Computed values

an isolated neutral V–Tl atom pair (lowest electronic state found, head-on collision, by centre-of-mass energy) was studied in scalar-relativistic Hartree-Fock (remark: not checked against measurements), where its turning-point distance for a collision energy of 300 eV equals 0.890 angstrom, its turning-point distance for a collision energy of 1000 eV equals 0.652 angstrom and its turning-point distance for a collision energy of 3000 eV equals 0.4665 angstrom.

an isolated neutral Zn–Tc atom pair (lowest electronic state found, head-on collision, by centre-of-mass energy) was studied in scalar-relativistic MP2 (remark: not checked against measurements), where its turning-point distance for a collision energy of 1 eV equals 2.078 angstrom, its turning-point distance for a collision energy of 3 eV equals 1.852 angstrom, its turning-point distance for a collision energy of 10 eV equals 1.593 angstrom, its turning-point distance for a collision energy of 30 eV equals 1.340 angstrom, its turning-point distance for a collision energy of 100 eV equals 1.063 angstrom and its turning-point distance for a collision energy of 300 eV equals 0.827 angstrom.

an isolated neutral Na–Fe atom pair (lowest electronic state found, head-on collision, by centre-of-mass energy) was studied in scalar-relativistic r2SCAN (remark: not checked against measurements), where its turning-point distance for a collision energy of 1000 eV equals 0.4152 angstrom and its turning-point distance for a collision energy of 3000 eV equals 0.2696 angstrom.

Within scalar-relativistic r2SCAN, an isolated neutral F–Sr atom pair (lowest electronic state found, head-on collision, by centre-of-mass energy) (remark: not checked against measurements) is found to have a turning-point distance for a collision energy of 1000 eV of 0.4436 angstrom and a turning-point distance for a collision energy of 3000 eV of 0.2895 angstrom.

Within scalar-relativistic CCSD(T), an isolated pair of neutral Na and Co atoms (lowest electronic state found, head-on collision, by centre-of-mass energy) (remark: not checked against measurements; less sure, as one determinant describes the pair poorly) is found to have a turning-point distance for a collision energy of 3000 eV of 0.2737 angstrom.

Within scalar-relativistic Hartree-Fock, an isolated neutral Ni–W atom pair (lowest electronic state found, head-on collision, by centre-of-mass energy) (remark: not checked against measurements) is found to have a turning-point distance for a collision energy of 300 eV of 0.853 angstrom, a turning-point distance for a collision energy of 1000 eV of 0.646 angstrom and a turning-point distance for a collision energy of 3000 eV of 0.4713 angstrom.

Within scalar-relativistic PBE0, an isolated pair of neutral Zn and W atoms (lowest electronic state found, head-on collision, by centre-of-mass energy) (remark: not checked against measurements) is found to have a turning-point distance for a collision energy of 300 eV of 0.872 angstrom, a turning-point distance for a collision energy of 1000 eV of 0.655 angstrom and a turning-point distance for a collision energy of 3000 eV of 0.4804 angstrom.

an isolated pair of neutral Mo atoms (lowest electronic state found, head-on collision, by centre-of-mass energy) was studied in scalar-relativistic MP2 (remark: not checked against measurements), where its turning-point distance for a collision energy of 1000 eV equals 0.671 angstrom and its turning-point distance for a collision energy of 3000 eV equals 0.4756 angstrom.

an isolated neutral O–Ga atom pair (lowest electronic state found, head-on collision, by centre-of-mass energy) was studied in scalar-relativistic MP2 (remark: not checked against measurements), where its turning-point distance for a collision energy of 1 eV equals 1.288 angstrom, its turning-point distance for a collision energy of 3 eV equals 1.247 angstrom, its turning-point distance for a collision energy of 10 eV equals 1.149 angstrom, its turning-point distance for a collision energy of 30 eV equals 1.003 angstrom, its turning-point distance for a collision energy of 100 eV equals 0.788 angstrom and its turning-point distance for a collision energy of 300 eV equals 0.579 angstrom.

an isolated neutral Te–Pb atom pair (lowest electronic state found, head-on collision, by centre-of-mass energy) was studied in scalar-relativistic CCSD(T) (remark: not checked against measurements; lacks spin-orbit coupling, which matters here), where its turning-point distance for a collision energy of 1 eV equals 2.040 angstrom, its turning-point distance for a collision energy of 3 eV equals 1.967 angstrom, its turning-point distance for a collision energy of 10 eV equals 1.807 angstrom, its turning-point distance for a collision energy of 30 eV equals 1.585 angstrom and its turning-point distance for a collision energy of 100 eV equals 1.302 angstrom.

Within scalar-relativistic MP2, an isolated pair of neutral N and K atoms (lowest electronic state found, head-on collision, by centre-of-mass energy) (remark: not checked against measurements) is found to have a turning-point distance for a collision energy of 1000 eV of 0.334 angstrom and a turning-point distance for a collision energy of 3000 eV of 0.2022 angstrom.

Within scalar-relativistic PBE0, an isolated neutral Al–Ge atom pair (lowest electronic state found, head-on collision, by centre-of-mass energy) (remark: not checked against measurements) is found to have a turning-point distance for a collision energy of 1000 eV of 0.4674 angstrom and a turning-point distance for a collision energy of 3000 eV of 0.3105 angstrom.

an isolated neutral Ge–Mo atom pair (lowest electronic state found, head-on collision, by centre-of-mass energy) was studied in scalar-relativistic ωB97M-V (remark: not checked against measurements), where its turning-point distance for a collision energy of 1000 eV equals 0.617 angstrom and its turning-point distance for a collision energy of 3000 eV equals 0.4417 angstrom.

Within scalar-relativistic CCSD(T), an isolated pair of neutral O and Ge atoms (lowest electronic state found, head-on collision, by centre-of-mass energy) (remark: not checked against measurements) is found to have a turning-point distance for a collision energy of 1 eV of 1.243 angstrom, a turning-point distance for a collision energy of 3 eV of 1.212 angstrom, a turning-point distance for a collision energy of 10 eV of 1.133 angstrom, a turning-point distance for a collision energy of 30 eV of 1.005 angstrom, a turning-point distance for a collision energy of 100 eV of 0.806 angstrom and a turning-point distance for a collision energy of 300 eV of 0.591 angstrom.

an isolated pair of neutral Ag and Cd atoms (lowest electronic state found, head-on collision, by centre-of-mass energy) was studied in scalar-relativistic MP2 (remark: not checked against measurements), where its turning-point distance for a collision energy of 1 eV equals 2.126 angstrom, its turning-point distance for a collision energy of 3 eV equals 1.968 angstrom, its turning-point distance for a collision energy of 10 eV equals 1.739 angstrom, its turning-point distance for a collision energy of 30 eV equals 1.502 angstrom and its turning-point distance for a collision energy of 300 eV equals 0.962 angstrom.

an isolated neutral Li–Cl atom pair (lowest electronic state found, head-on collision, by centre-of-mass energy) was studied in scalar-relativistic Hartree-Fock (remark: not checked against measurements), where its turning-point distance for a collision energy of 1000 eV equals 0.2304 angstrom and its turning-point distance for a collision energy of 3000 eV equals 0.1201 angstrom.

an isolated neutral Sc–Ga atom pair (lowest electronic state found, head-on collision, by centre-of-mass energy) was studied in scalar-relativistic Hartree-Fock (remark: not checked against measurements), where its turning-point distance for a collision energy of 1 eV equals 2.199 angstrom, its turning-point distance for a collision energy of 3 eV equals 1.956 angstrom, its turning-point distance for a collision energy of 10 eV equals 1.631 angstrom, its turning-point distance for a collision energy of 30 eV equals 1.314 angstrom, its turning-point distance for a collision energy of 100 eV equals 1.003 angstrom and its turning-point distance for a collision energy of 300 eV equals 0.741 angstrom.

an isolated pair of neutral Na and Cl atoms (lowest electronic state found, head-on collision, by centre-of-mass energy) was studied in scalar-relativistic MP2 (remark: not checked against measurements), where its turning-point distance for a collision energy of 1000 eV equals 0.383 angstrom and its turning-point distance for a collision energy of 3000 eV equals 0.2337 angstrom.

an isolated neutral F–In atom pair (lowest electronic state found, head-on collision, by centre-of-mass energy) was studied in scalar-relativistic ωB97M-V (remark: not checked against measurements), where its turning-point distance for a collision energy of 1000 eV equals 0.4801 angstrom and its turning-point distance for a collision energy of 3000 eV equals 0.3127 angstrom.

an isolated neutral F–Ar atom pair (lowest electronic state found, head-on collision, by centre-of-mass energy) was studied in scalar-relativistic r2SCAN (remark: not checked against measurements), where its turning-point distance for a collision energy of 1 eV equals 1.772 angstrom, its turning-point distance for a collision energy of 3 eV equals 1.557 angstrom, its turning-point distance for a collision energy of 10 eV equals 1.265 angstrom, its turning-point distance for a collision energy of 30 eV equals 1.000 angstrom, its turning-point distance for a collision energy of 100 eV equals 0.764 angstrom and its turning-point distance for a collision energy of 300 eV equals 0.571 angstrom.

an isolated neutral H–La atom pair (lowest electronic state found, head-on collision, by centre-of-mass energy) was studied in scalar-relativistic r2SCAN (remark: not checked against measurements), where its turning-point distance for a collision energy of 300 eV equals 0.3727 angstrom, its turning-point distance for a collision energy of 1000 eV equals 0.2165 angstrom and its turning-point distance for a collision energy of 3000 eV equals 0.116 angstrom.

Within scalar-relativistic ωB97M-V, an isolated neutral H–In atom pair (lowest electronic state found, head-on collision, by centre-of-mass energy) (remark: not checked against measurements) is found to have a turning-point distance for a collision energy of 1 eV of 1.232 angstrom, a turning-point distance for a collision energy of 3 eV of 1.145 angstrom, a turning-point distance for a collision energy of 10 eV of 0.970 angstrom, a turning-point distance for a collision energy of 30 eV of 0.753 angstrom, a turning-point distance for a collision energy of 100 eV of 0.522 angstrom and a turning-point distance for a collision energy of 300 eV of 0.3525 angstrom.

Within scalar-relativistic LDA, an isolated pair of neutral Si and Se atoms (lowest electronic state found, head-on collision, by centre-of-mass energy) (remark: not checked against measurements) is found to have a turning-point distance for a collision energy of 1 eV of 1.541 angstrom, a turning-point distance for a collision energy of 3 eV of 1.499 angstrom, a turning-point distance for a collision energy of 10 eV of 1.391 angstrom, a turning-point distance for a collision energy of 30 eV of 1.214 angstrom, a turning-point distance for a collision energy of 100 eV of 0.944 angstrom and a turning-point distance for a collision energy of 300 eV of 0.708 angstrom.

Within scalar-relativistic ωB97M-V, an isolated neutral Mg–Rb atom pair (lowest electronic state found, head-on collision, by centre-of-mass energy) (remark: not checked against measurements) is found to have a turning-point distance for a collision energy of 1000 eV of 0.4882 angstrom and a turning-point distance for a collision energy of 3000 eV of 0.3181 angstrom.

an isolated neutral Ni–Sr atom pair (lowest electronic state found, head-on collision, by centre-of-mass energy) was studied in scalar-relativistic CCSD(T) (remark: not checked against measurements), where its turning-point distance for a collision energy of 1000 eV equals 0.593 angstrom and its turning-point distance for a collision energy of 3000 eV equals 0.4123 angstrom.

an isolated neutral Ru–W atom pair (lowest electronic state found, head-on collision, by centre-of-mass energy) was studied in scalar-relativistic PBE0 (remark: not checked against measurements; lacks spin-orbit coupling, which matters here), where its turning-point distance for a collision energy of 1 eV equals 1.675 angstrom, its turning-point distance for a collision energy of 3 eV equals 1.629 angstrom, its turning-point distance for a collision energy of 10 eV equals 1.518 angstrom, its turning-point distance for a collision energy of 30 eV equals 1.363 angstrom and its turning-point distance for a collision energy of 100 eV equals 1.151 angstrom.

an isolated neutral Al–S atom pair (lowest electronic state found, head-on collision, by centre-of-mass energy) was studied in scalar-relativistic CCSD(T) (remark: not checked against measurements), where its turning-point distance for a collision energy of 1000 eV equals 0.4036 angstrom and its turning-point distance for a collision energy of 3000 eV equals 0.2438 angstrom.

Within scalar-relativistic PBE0, an isolated pair of neutral Sr and Sb atoms (lowest electronic state found, head-on collision, by centre-of-mass energy) (remark: not checked against measurements) is found to have a turning-point distance for a collision energy of 1000 eV of 0.696 angstrom and a turning-point distance for a collision energy of 3000 eV of 0.4888 angstrom.

an isolated neutral Rh–La atom pair (lowest electronic state found, head-on collision, by centre-of-mass energy) was studied in scalar-relativistic CCSD(T) (remark: not checked against measurements; less sure, as one determinant describes the pair poorly), where its turning-point distance for a collision energy of 1 eV equals 1.705 angstrom, its turning-point distance for a collision energy of 3 eV equals 1.665 angstrom, its turning-point distance for a collision energy of 10 eV equals 1.564 angstrom, its turning-point distance for a collision energy of 30 eV equals 1.408 angstrom and its turning-point distance for a collision energy of 1000 eV equals 0.720 angstrom.

an isolated neutral Be–In atom pair (lowest electronic state found, head-on collision, by centre-of-mass energy) was studied in scalar-relativistic r2SCAN (remark: not checked against measurements), where its turning-point distance for a collision energy of 1 eV equals 1.848 angstrom, its turning-point distance for a collision energy of 3 eV equals 1.648 angstrom, its turning-point distance for a collision energy of 10 eV equals 1.361 angstrom, its turning-point distance for a collision energy of 30 eV equals 1.074 angstrom, its turning-point distance for a collision energy of 100 eV equals 0.796 angstrom and its turning-point distance for a collision energy of 300 eV equals 0.576 angstrom.

an isolated pair of neutral Zr and Pd atoms (lowest electronic state found, head-on collision, by centre-of-mass energy) was studied in scalar-relativistic Hartree-Fock (remark: not checked against measurements), where its turning-point distance for a collision energy of 1000 eV equals 0.681 angstrom and its turning-point distance for a collision energy of 3000 eV equals 0.4814 angstrom.

Within scalar-relativistic Hartree-Fock, an isolated neutral Nb–Au atom pair (lowest electronic state found, head-on collision, by centre-of-mass energy) (remark: not checked against measurements) is found to have a turning-point distance for a collision energy of 1 eV of 2.180 angstrom, a turning-point distance for a collision energy of 3 eV of 2.020 angstrom, a turning-point distance for a collision energy of 10 eV of 1.764 angstrom, a turning-point distance for a collision energy of 30 eV of 1.491 angstrom, a turning-point distance for a collision energy of 100 eV of 1.207 angstrom and a turning-point distance for a collision energy of 300 eV of 0.969 angstrom.